r2SCAN meta-GGA gives the Ge_Si-Ti_Si complex in β-trisilicon tetranitride a lowest calculated energy vs. the NN pair (charge 0, separation 3.89 Å) of -0.06 eV.
r2SCAN meta-GGA gives the Be_Ga-Cd_Ga complex in gallium mononitride a lowest calculated energy vs. the NN pair (charge -2, separation 4.5 Å) of -0.08 eV.
r2SCAN meta-GGA gives the In_Si-Te_Si complex in elemental silicon a lowest calculated energy vs. the NN pair (charge +1, separation 3.85 Å) of 0.74 eV, a lowest calculated energy vs. the NN pair (charge +1, separation 4.52 Å) of 0.78 eV and a lowest calculated energy vs. the NN pair (charge +1, separation 5.45 Å) of 0.89 eV.
r2SCAN meta-GGA predicts that the N_Se-N_Se complex in zinc monoselenide has a lowest calculated energy vs. the NN pair (charge -2, separation 5.67 Å) of -0.23 eV.
r2SCAN meta-GGA predicts that the B_C-Sn_C complex in diamond (carbon) has a lowest calculated energy vs. the NN pair (charge -1, separation 2.52 Å) of -1.31 eV, a lowest calculated energy vs. the NN pair (charge -1, separation 2.95 Å) of -1.33 eV and a lowest calculated energy vs. the NN pair (charge -1, separation 3.56 Å) of -1.16 eV.
r2SCAN meta-GGA predicts that the Ge_Si-Mg_Si complex in 4H-carborundum has a lowest calculated energy vs. the NN pair (charge -2, separation 4.36 Å) of -0.11 eV.
r2SCAN meta-GGA predicts that the F_O-La_Al complex in α-aluminium oxide (space group R-3c, rhombohedral) has a lowest calculated energy vs. the NN pair (charge +1, separation 3.22 Å) of 0.45 eV, a lowest calculated energy vs. the NN pair (charge +1, separation 3.43 Å) of 0.54 eV, a lowest calculated energy vs. the NN pair (charge +1, separation 3.56 Å) of 0.40 eV, a lowest calculated energy vs. the NN pair (charge +1, separation 3.86 Å) of 0.23 eV, a lowest calculated energy vs. the NN pair (charge +1, separation 4.16 Å) of 0.01 eV and a lowest calculated energy vs. the NN pair (charge +1, separation 4.33 Å) of 0.34 eV.
r2SCAN meta-GGA predicts that Sc on Zr's site next to Sc on Zr's site in monoclinic ZrO2 (space group P21/c) has a lowest calculated energy vs. the NN pair (charge -2, separation 4.56 Å) of -0.03 eV.
r2SCAN meta-GGA predicts that N on As's site next to Sn on Ga's site in zinc-blende GaAs (space group F-43m) has a lowest calculated energy vs. the NN pair (charge +1, separation 4.7 Å) of -0.03 eV.
r2SCAN meta-GGA gives the In_Ge-V_Ge complex in germanium a lowest calculated energy vs. the NN pair (charge -1, separation 4.71 Å) of 1.40 eV and a lowest calculated energy vs. the NN pair (charge -1, separation 5.68 Å) of 1.38 eV.
r2SCAN meta-GGA predicts that the In_Hf-Ti_Hf complex in m-hafnium dioxide has a lowest calculated energy vs. the NN pair (charge -1, separation 4.54 Å) of 0.14 eV.
r2SCAN meta-GGA gives the Be_Al-C_As complex in aluminium arsenide a lowest calculated energy vs. the NN pair (charge -2, separation 4.71 Å) of -0.45 eV.
r2SCAN meta-GGA predicts that the Na_Zn-V_Zn complex in sphalerite (zinc(II) sulfide) (remark: Na_Zn–v_Zn can rearrange into a lower defect) has a lowest calculated energy vs. the NN pair (charge -3, separation 5.39 Å) of -0.32 eV.
r2SCAN meta-GGA gives the S_N-Zr_Al complex in aluminium nitride a lowest calculated energy vs. the NN pair (charge +2, separation 3.08 Å) of -0.53 eV, a lowest calculated energy vs. the NN pair (charge +2, separation 3.64 Å) of -0.42 eV and a lowest calculated energy vs. the NN pair (charge +2, separation 4.37 Å) of -0.27 eV.
r2SCAN meta-GGA predicts that the Ge_Ga-Ti_Ga complex in β-gallia has a lowest calculated energy vs. the NN pair (charge +2, separation 4.47 Å) of -0.04 eV.
r2SCAN meta-GGA gives N on O's site next to Ti on In's site in bixbyite In2O3 (space group Ia-3) a lowest calculated energy vs. the NN pair (charge 0, separation 4.78 Å) of 0.16 eV and a lowest calculated energy vs. the NN pair (charge 0, separation 4.98 Å) of 0.29 eV.